{"compound": "MgAl2Se2S2", "space_group": "C2", "method": "DFT (r2SCAN)", "heat of formation [eV per atom]": -1.27}
{"compound": "tetragonal Y4ZnAl3 intermetallic", "space_group": "P4/mmm, #123", "method": "r2SCAN+SOC", "heat of formation [eV per atom]": -0.45}
{"compound": "monoclinic Ti6Co5Ni3Zn2 intermetallic", "space_group": "Pm, #6", "method": "MACE-MPA-0 (machine-learned potential)", "heat of formation [eV per atom]": -0.39}
{"compound": "tetragonal LaPtPdGa2 intermetallic", "space_group": "P4/nmm, #129", "method": "r2SCAN+SOC", "remark": "doubtful: it includes the strain energy of another functional's geometry", "heat of formation [eV per atom]": -1.00}
{"compound": "tetragonal MgVCo2 intermetallic", "space_group": "P4/mmm, #123", "method": "DFT (LDA)", "remark": "doubtful: it includes the strain energy of another functional's geometry", "heat of formation [eV per atom]": 0.01}
{"compound": "monoclinic ordered NiSe1.5S0.5", "space_group": "C2/m, #12", "method": "DFT (LDA)", "remark": "doubtful: it includes the strain energy of another functional's geometry", "heat of formation [eV per atom]": -0.31}
{"compound": "tetragonal Zr2PtNi2 intermetallic", "space_group": "P4/mbm, #127", "method": "MACE-MPA-0 (machine-learned potential)", "heat of formation [eV per atom]": -0.71}
{"compound": "AgTeCl2F4", "space_group": "I4/mmm", "method": "PET-MAD-S 1.6 (machine-learned potential)", "heat of formation [eV per atom]": -1.43}
{"compound": "tetragonal calcium yttrium indium nitride CaY2InN", "space_group": "P4/mmm, #123", "method": "DFT (PBEsol)", "heat of formation [eV per atom]": -1.02}
{"compound": "triclinic YLa5P2S4", "space_group": "P1, #1", "method": "PET-MAD-S 1.6 (machine-learned potential)", "heat of formation [eV per atom]": -2.26}
{"compound": "triclinic Al2HgTe2Se2", "space_group": "P1, #1", "method": "DFT (PBEsol)", "heat of formation [eV per atom]": -0.50}
{"compound": "tetragonal copper tin oxide CuSn3O4", "space_group": "I4mm, #107", "method": "MACE-MPA-0 (machine-learned potential)", "remark": "doubtful: it includes the strain energy of another functional's geometry", "heat of formation [eV per atom]": -1.18}
{"compound": "monoclinic AuAg3 intermetallic", "space_group": "C2/m, #12", "method": "DFT (PBEsol)", "heat of formation [eV per atom]": -0.04}
{"compound": "Ti4Ta3MoC6", "space_group": "P1", "method": "DFT (r2SCAN)", "heat of formation [eV per atom]": -0.84}
{"compound": "triclinic InHgTlBrCl5", "space_group": "P1, #1", "method": "LAK", "remark": "doubtful: it includes the strain energy of another functional's geometry", "heat of formation [eV per atom]": -1.20}
{"compound": "orthorhombic thallium potassium sulfide TlKS", "space_group": "Pnma, #62", "method": "SevenNet-l3i5 (machine-learned potential)", "heat of formation [eV per atom]": -0.75}
{"compound": "monoclinic PtSn2 intermetallic", "space_group": "P21/c, #14", "method": "DFT (r2SCAN)", "heat of formation [eV per atom]": -0.43}
{"compound": "Zn2SeTe", "space_group": "Cm", "method": "DFT (PBEsol)", "heat of formation [eV per atom]": -0.52}
{"compound": "trigonal Y2CuAl3 intermetallic", "space_group": "P3m1, #156", "method": "hybrid DFT (HSE06)", "remark": "doubtful: it includes the strain energy of another functional's geometry", "heat of formation [eV per atom]": -0.52}
{"compound": "Mg2InCuAl3Ge2", "space_group": "Amm2", "method": "r2SCAN+SOC", "heat of formation [eV per atom]": -0.08}
{"compound": "InGeS3", "space_group": "P-31m", "method": "r2SCAN+D3(BJ)-ATM", "heat of formation [eV per atom]": -0.63}
{"compound": "tetragonal Pt2AuCu5 intermetallic", "space_group": "I4/mmm, #139", "method": "DFT (PBEsol)", "heat of formation [eV per atom]": -0.10}
{"compound": "orthorhombic AgBC4P2N2", "space_group": "Cmm2, #35", "method": "PBEsol+D3(BJ)", "remark": "doubtful: it includes the strain energy of another functional's geometry", "heat of formation [eV per atom]": 0.80}
{"compound": "Pt2GeBi", "space_group": "Pbcm", "method": "DFT (r2SCAN)", "heat of formation [eV per atom]": -0.34}
{"compound": "tetragonal magnesium gallium tin arsenide MgGa2SnAs4", "space_group": "I-42m, #121", "method": "SevenNet-l3i5+D3(BJ) (machine-learned potential)", "heat of formation [eV per atom]": -0.29}
{"compound": "tetragonal Sc3AuIn2 intermetallic", "space_group": "P4/mmm, #123", "method": "vdW-DF3-opt1", "remark": "doubtful: it includes the strain energy of another functional's geometry", "heat of formation [eV per atom]": -0.60}
{"compound": "cubic Sc2RuNi intermetallic", "space_group": "Fm-3m, #225", "method": "OFR2", "remark": "doubtful: it includes the strain energy of another functional's geometry", "heat of formation [eV per atom]": -0.56}
{"compound": "orthorhombic ordered BaScCuTe0.5Se2.5", "space_group": "Amm2, #38", "method": "DFT (PBEsol)", "heat of formation [eV per atom]": -1.45}
{"compound": "monoclinic PtSnHfS2Se4", "space_group": "Cm, #8", "method": "DFT (LDA)", "remark": "doubtful: it includes the strain energy of another functional's geometry", "heat of formation [eV per atom]": -0.77}
{"compound": "orthorhombic Ni5SiSeS", "space_group": "Cmcm, #63", "method": "rev-vdW-DF2", "heat of formation [eV per atom]": -0.45}
{"compound": "InGaAl8N4P6", "space_group": "Cm", "method": "vdW-DF2", "heat of formation [eV per atom]": -0.69}
{"compound": "tetragonal Ti4Fe5Ga intermetallic", "space_group": "P4/mmm, #123", "method": "r2SCAN+rVV10", "remark": "doubtful: it includes the strain energy of another functional's geometry", "heat of formation [eV per atom]": -0.20}